Formula  System  Method  Remark  Result
pristine W(110)  trichloro(cyclopentadienyl)hafnium adsorbed on a full inhibitor layer of aniline (bound by aniline → C6H6N* + ½ H2; 2.0 per nm²), less one molecule per cell,, 1.48 nm² cell  transition-state theory on r2SCAN+rVV10  not checked against measurements; with estimated vibrations  molecular desorption activation energy from the local Arrhenius slope at 250 °C 2.59 eV; log10 of the pre-exponential for desorption of the adsorbed molecule without reaction, in s⁻¹, at 250 °C 18.7; log10 k_des (k_des in s⁻¹) for desorption of the intact molecule at 150 °C -12.2; log10 k_des (k_des in s⁻¹) for desorption of the intact molecule at 250 °C -6.3; log10 k_des (k_des in s⁻¹) for desorption of the intact molecule at 350 °C -2.3
clean (001) surface of C54-TiSi2  MoO2Cl2 adsorbed on a full inhibitor layer of (dimethylamino)trimethylsilane (bound by SiMe3(NMe2) → SiC3H9* + C2H6N*; 1.3 per nm²), 1.57 nm² cell  transition-state theory on optB88-vdW//r2SCAN+rVV10  not checked against measurements; the slab has a lower form; with estimated vibrations  molecular desorption activation energy from the local Arrhenius slope at 400 °C 4.52 eV; log10 k_des (k_des in s⁻¹) for desorption of the intact molecule at 250 °C -24.3; log10 k_des (k_des in s⁻¹) for desorption of the intact molecule at 400 °C -14.6; log10 k_des (k_des in s⁻¹) for desorption of the intact molecule at 550 °C -8.4
amorphous SiO2 surface with an OH density of 4.1 nm⁻²  tricarbonyl(2,3-dimethylbutadiene)ruthenium adsorbed on a full inhibitor layer of butylphosphonic acid (bound by BuPO3H2 + OH* → PC4H10O3* + H2O; 3.4 per nm²), less one molecule per cell,, 1.45 nm² cell  transition-state theory on HSE06-D3(BJ)//r2SCAN+rVV10  not checked against measurements; one patch of a glass that a learned potential made; the slab has a lower form; with estimated vibrations  molecular desorption activation energy from the local Arrhenius slope at 250 °C 0.73 eV; log10 k_des (k_des in s⁻¹) for desorption of the intact molecule at 150 °C 9.7; log10 k_des (k_des in s⁻¹) for desorption of the intact molecule at 250 °C 11.4; log10 k_des (k_des in s⁻¹) for desorption of the intact molecule at 350 °C 12.5
bare Cu(111)  3-hexyne adsorbed, 0.88 nm² cell  transition-state theory on r2SCAN+rVV10  -  molecular desorption activation energy from the local Arrhenius slope at 250 °C 1.86 eV; log10 of the pre-exponential for desorption of the adsorbed molecule without reaction, in s⁻¹, at 250 °C 18.7; log10 k_des (k_des in s⁻¹) for desorption of the intact molecule at 150 °C -3.5; log10 k_des (k_des in s⁻¹) for desorption of the intact molecule at 250 °C 0.7; log10 k_des (k_des in s⁻¹) for desorption of the intact molecule at 350 °C 3.6; log10 k_des (k_des in s⁻¹) for desorption of the intact molecule at 450 °C 5.6
Ru(0001), with a quarter layer of O in hcp hollows (2×2)  bis(ethylcyclopentadienyl)ruthenium adsorbed, 1.01 nm² cell  transition-state theory on r2SCAN+rVV10  not checked against measurements; crowded by its periodic images  molecular desorption activation energy from the local Arrhenius slope at 250 °C 1.44 eV; log10 of the pre-exponential for desorption of the adsorbed molecule without reaction, in s⁻¹, at 250 °C 17.9; log10 k_des (k_des in s⁻¹) for desorption of the intact molecule at 150 °C 0.7; log10 k_des (k_des in s⁻¹) for desorption of the intact molecule at 250 °C 4.0; log10 k_des (k_des in s⁻¹) for desorption of the intact molecule at 350 °C 6.2; log10 k_des (k_des in s⁻¹) for desorption of the intact molecule at 450 °C 7.8
amorphous Si3N4 with 4.3 NH2 and 4.3 NH per nm²  methoxo(methyl)bis(methylcyclopentadienyl)hafnium adsorbed on a full inhibitor layer of acetylacetone (enol) (bound by Hacac + NH2* → C5H7O2* + NH3; 3.4 per nm²), 1.16 nm² cell  transition-state theory on rev-vdW-DF2//r2SCAN+rVV10  not checked against measurements; one patch of a glass that a learned potential made; the slab has a lower form; with estimated vibrations  molecular desorption activation energy from the local Arrhenius slope at 250 °C 0.61 eV; log10 k_des (k_des in s⁻¹) for desorption of the intact molecule at 150 °C 11.5; log10 k_des (k_des in s⁻¹) for desorption of the intact molecule at 250 °C 12.9
amorphous HfO2 with 6.7 OH per nm²  butyltrihydroxysilane adsorbed, 1.19 nm² cell  transition-state theory on rev-vdW-DF2//r2SCAN+rVV10  not checked against measurements; one patch of a glass that a learned potential made  molecular desorption activation energy from the local Arrhenius slope at 250 °C 1.56 eV; log10 k_des (k_des in s⁻¹) for desorption of the intact molecule at 150 °C 1.9; log10 k_des (k_des in s⁻¹) for desorption of the intact molecule at 250 °C 5.5; log10 k_des (k_des in s⁻¹) for desorption of the intact molecule at 350 °C 7.9; log10 k_des (k_des in s⁻¹) for desorption of the intact molecule at 450 °C 9.6
amorphous Al2O3 surface with an OH density of 7.2 nm⁻²  MoO2Cl2 adsorbed on a full inhibitor layer of 1,2-ethanedithiol (bound by ethanedithiol + OH* → C2H5S2* + H2O; 2.7 per nm²), less one molecule per cell,, 1.11 nm² cell  transition-state theory on optB88-vdW//r2SCAN+rVV10  not checked against measurements; one patch of a glass that a learned potential made; the slab has a lower form; with estimated vibrations  molecular desorption activation energy from the local Arrhenius slope at 400 °C 1.51 eV; log10 k_des (k_des in s⁻¹) for desorption of the intact molecule at 250 °C 4.2; log10 k_des (k_des in s⁻¹) for desorption of the intact molecule at 400 °C 7.5; log10 k_des (k_des in s⁻¹) for desorption of the intact molecule at 550 °C 9.5
hydroxylated hexagonal La2O3(0001), with 10.0 OH per nm²  (dimethylamino)trimethylsilane adsorbed, 1.20 nm² cell  transition-state theory on optB88-vdW//r2SCAN+rVV10  not checked against measurements; the slab has a lower form; the surface has many forms, and lower ones may exist  molecular desorption activation energy from the local Arrhenius slope at 250 °C 0.77 eV; log10 k_des (k_des in s⁻¹) for desorption of the intact molecule at 150 °C 8.8; log10 k_des (k_des in s⁻¹) for desorption of the intact molecule at 250 °C 10.6; log10 k_des (k_des in s⁻¹) for desorption of the intact molecule at 350 °C 11.7; log10 k_des (k_des in s⁻¹) for desorption of the intact molecule at 450 °C 12.6
pristine Mo(110)  trimethylgallium adsorbed, 1.12 nm² cell  transition-state theory on r2SCAN+rVV10  a lower, reacted state exists  molecular desorption activation energy from the local Arrhenius slope at 250 °C 1.98 eV; log10 of the pre-exponential for desorption of the adsorbed molecule without reaction, in s⁻¹, at 250 °C 19.2; log10 k_des (k_des in s⁻¹) for desorption of the intact molecule at 150 °C -4.3; log10 k_des (k_des in s⁻¹) for desorption of the intact molecule at 250 °C 0.2; log10 k_des (k_des in s⁻¹) for desorption of the intact molecule at 350 °C 3.2; log10 k_des (k_des in s⁻¹) for desorption of the intact molecule at 450 °C 5.4
bare TiN(100) surface  MoO2Cl2 adsorbed on a full inhibitor layer of trichloro(propyl)silane (bound by Si(nPr)Cl3 → SiC3H7Cl2* + Cl*; 1.7 per nm²), less one molecule per cell,, 1.78 nm² cell  transition-state theory on optB88-vdW//r2SCAN+rVV10  not checked against measurements; its electronic state is in doubt; with estimated vibrations  molecular desorption activation energy from the local Arrhenius slope at 400 °C 3.84 eV; log10 k_des (k_des in s⁻¹) for desorption of the intact molecule at 250 °C -17.9; log10 k_des (k_des in s⁻¹) for desorption of the intact molecule at 400 °C -9.6; log10 k_des (k_des in s⁻¹) for desorption of the intact molecule at 550 °C -4.4
pristine Co(0001)  HfCl4 adsorbed, 0.84 nm² cell  transition-state theory on rev-vdW-DF2//r2SCAN+rVV10  this method missed its lab check on desorption  molecular desorption activation energy from the local Arrhenius slope at 250 °C 1.75 eV; log10 k_des (k_des in s⁻¹) for desorption of the intact molecule at 150 °C -4.2; log10 k_des (k_des in s⁻¹) for desorption of the intact molecule at 250 °C -0.2; log10 k_des (k_des in s⁻¹) for desorption of the intact molecule at 350 °C 2.5; log10 k_des (k_des in s⁻¹) for desorption of the intact molecule at 450 °C 4.5
amorphous Ta2O5 surface with an OH density of 4.7 nm⁻²  tricarbonyl(trimethylenemethane)ruthenium adsorbed on a full inhibitor layer of butanethiol (bound by BuSH + OH* → C4H9S* + H2O; 3.1 per nm²), less one molecule per cell,, 1.27 nm² cell  transition-state theory on HSE06-D3(BJ)//r2SCAN+rVV10  not checked against measurements; one patch of a glass that a learned potential made; the slab has a lower form; with estimated vibrations  molecular desorption activation energy from the local Arrhenius slope at 250 °C 0.98 eV; log10 k_des (k_des in s⁻¹) for desorption of the intact molecule at 150 °C 5.8; log10 k_des (k_des in s⁻¹) for desorption of the intact molecule at 250 °C 8.1; log10 k_des (k_des in s⁻¹) for desorption of the intact molecule at 350 °C 9.6
m-ZrO2(-111) hydroxylated with 4.5 bridging OH nm⁻²  tetrakis(dimethylamido)hafnium adsorbed on a full inhibitor layer of trimethoxy(propyl)silane (bound by Si(nPr)(OMe)3 + H* → SiC5H13O2* + CH4O; 2.3 per nm²), less one molecule per cell,, 1.33 nm² cell  transition-state theory on optB88-vdW//r2SCAN+rVV10  not checked against measurements; with estimated vibrations  molecular desorption activation energy from the local Arrhenius slope at 250 °C 2.09 eV; log10 k_des (k_des in s⁻¹) for desorption of the intact molecule at 150 °C 0.2; log10 k_des (k_des in s⁻¹) for desorption of the intact molecule at 250 °C 5.0; log10 k_des (k_des in s⁻¹) for desorption of the intact molecule at 350 °C 8.2
amorphous MoO3 with 4.1 OH per nm² (a model of molybdenum's native oxide)  tetrakis(dimethylamido)hafnium adsorbed on a full inhibitor layer of acetic acid (bound by AcOH + OH* → C2H3O2* + H2O; 4.1 per nm²), 1.46 nm² cell  transition-state theory on optB88-vdW//r2SCAN+rVV10  not checked against measurements; a structure isn't fully relaxed; includes a rearrangement of the surface; one patch of a glass that a learned potential made; the reference layer relaxed to a lower form; with estimated vibrations  molecular desorption activation energy from the local Arrhenius slope at 250 °C 1.38 eV; log10 k_des (k_des in s⁻¹) for desorption of the intact molecule at 150 °C 3.5; log10 k_des (k_des in s⁻¹) for desorption of the intact molecule at 250 °C 6.7; log10 k_des (k_des in s⁻¹) for desorption of the intact molecule at 350 °C 8.8